Simulation summary

Formula, Case, Functional, Remark, Initial-state contribution to the Ga 1s binding energy shift from the average over Ga atoms in the defect-free film [eV], Initial-state Ga 1s core-level binding energy shift relative to the same atom in the defect-free structure [eV]
amorphous gallium zinc oxide with an atomic Ga:Zn ratio of 1:1, "Ga atom (neighbours O at 1.82, 1.86 and 1.88 Å; H at 1.57 Å; nearest metal Zn at 3.04 Å; 1.57 Å from the defect) at interstitial H (charge -1; as H on metal; nearest metals Ga at 1.6 Å, Ga at 2.2 Å, Ga at 3.0 Å, Zn at 3.1 Å and Zn at 3.3 Å)", DFT (r2SCAN), "not checked against measurements; a learned potential made the glass; usually not the lowest form at this charge; without the cell's charged background, about 0.2 eV higher per unit of positive charge; with the core hole its sign may differ", -0.12, -0.30